DFT results

Calculations on M'-YTaO4 (+3% biaxial strain in the (100) plane) with DFT (LDA) yield a mh* (harmonic average over directions) of 1.786 m_0, a strain energy Es of 18.41 meV per atom and a ⟨σ∥⟩ (tension positive) of 7.916 GPa.
Calculations on InGa3O6 in R3, rhombohedral (+2.4% biaxial strain in the (0001) plane) with DFT-PBEsol yield a mh* (harmonic average over directions) of 1.964 m_0, a strain energy Es of 14.59 meV per atom and a ⟨σ∥⟩ (tension positive) of 9.371 GPa.
Calculations on 1T-HfS2 in P-3m1, trigonal (+2.25% shear strain between [1-100] and [0001]) with LAK yield a mh* (harmonic average over directions) of 0.674 m_0.
With DFT (LDA), we obtain for a 2D sheet of ScTeCl (+2% uniaxial strain along a shortest lattice vector) a mh* (harmonic average over directions) of 1.543 m_0.
Calculations on TiGeSi2N4O2 in P1, triclinic (+2% uniaxial strain along [010], other dimensions held) with DFT-PBEsol yield a mh* (harmonic average over directions) of 2.433 m_0, a strain energy Es of 2.736 meV per atom and a uniaxial tensile stress (negative in compression) of 3.764 GPa.
Calculations on GaAl2P3 in I-4m2, tetragonal (+1% biaxial strain in the (100) plane) with DFT-PBEsol yield a mh* (harmonic average over directions) of 0.303 m_0, a strain energy Es of 2.166 meV per atom and a ⟨σ∥⟩ (tension positive) of 1.755 GPa.
With PBE+D3(BJ), we obtain for Li2GeTeO6 in R3, rhombohedral (+1% biaxial strain in the (0001) plane) a mh* (harmonic average over directions) of 2.211 m_0.
Calculations on BaSrZr2O6 in Amm2 with DFT-PBE (remark: doubtful) yield a mh* (harmonic average over directions) of 1.302 m_0.
With rev-vdW-DF2, we obtain for WMoSe4 in P-3m1 (at 6 GPa) a mh* (harmonic average over directions) of 0.801 m_0.
Calculations on CsTlCl3 in Fm-3m (-1% uniaxial strain along [111]) with DFT-PBE yield a mh* (harmonic average over directions) of 0.649 m_0, a strain energy Es of 0.090 meV per atom and a uniaxial tensile stress (negative in compression) of -0.084 GPa.
Calculations on K2Te in Fm-3m (+6.75% shear strain between [001] and [110]) with WC (remark: doubtful) yield a mh* (harmonic average over directions) of 2.195 m_0.
With DFT-PBE, we obtain for Mg2Pb2TeSe3 in R3m, rhombohedral a mh* (harmonic average over directions) of 0.646 m_0.
Calculations on CuAu-ordered Ga2PAs in P-4m2 with PBE+D3 yield a mh* (harmonic average over directions) of 0.126 m_0.
With revPBE, we obtain for Li2PbO2 in C2/c, monoclinic (remark: doubtful) a mh* (harmonic average over directions) of 1.565 m_0.
With DFT-PBE, we obtain for HfGeSi2O8 in Pmmm a mh* (harmonic average over directions) of 1.730 m_0.
With DFT-r2SCAN, we obtain for cubic CaZrO3 in Pm-3m (remark: doubtful) a mh* (harmonic average over directions) of 1.287 m_0.
Calculations on In3GaSe4 in P3m1, trigonal (-2% biaxial strain in the (0001) plane) with PBE+D3(BJ) yield a mh* (harmonic average over directions) of 0.205 m_0, a strain energy Es of 6.170 meV per atom and a ⟨σ∥⟩ (tension positive) of -1.778 GPa.
With DFT-PBE, we obtain for TaO2Cl in P4/mmm, tetragonal (remark: doubtful) a mh* (harmonic average over directions) of 1.866 m_0.
Calculations on gamma-TeO2 with DFT-PBE yield a mh* (harmonic average over directions) of 3.506 m_0.
With rSCAN, we obtain for TaVNb2O10 in Cm, monoclinic (remark: doubtful: the cells may differ in a second way, such as a distortion that only some of them made, so their differences needn't come from the stated change) a mh* (harmonic average over directions) of 2.415 m_0.
With DFT-PBEsol, we obtain for CdHg2Zn2S5 in Imm2, orthorhombic a mh* (harmonic average over directions) of 0.246 m_0.
Calculations on Ga2ScBN4 in P3m1, trigonal (on the lattice of Ga2AlBN4) with optB88-vdW (remark: doubtful) yield a mh* (harmonic average over directions) of 0.638 m_0.
Calculations on Cd5S3Se2 in R3m, rhombohedral with DFT (LDA) yield a mh* (harmonic average over directions) of 0.260 m_0.
When unstrained Se (trigonal, P3121) is measured, the hole mass is 1.4 m_e (density-of-states). With revPBE+D3, we obtain for t-Se (-1.5% uniaxial strain along [11-20]) a mh* (harmonic average over directions) of 0.304 m_0, a strain energy Es of 0.422 meV per atom and a uniaxial tensile stress (negative in compression) of -0.265 GPa.